Sn3Ag2 in P-3m1 (-3% uniaxial strain along [11-20], other dimensions held) was studied in PET-OMat-S (machine-learned potential) (remark: doubtful: it relaxed to a cell whose proportions differ from the given one's by over 8%), where its E_strained − E_unstrained equals 4.230 meV per atom and its axial stress under uniaxial loading (tensile positive) equals -1.896 GPa.